Within r2SCAN, GaTaO4 (C2/m) is found to have an optical dielectric constant of 3.93, a vibrational part of the static dielectric constant of 8.38, a real part of the refractive index of 1.98, a birefringence of 0.061, an electronic zero-frequency reflectivity R(0) of 0.109 and an electronic dipole polarizability of 8.84 Å³ per formula unit.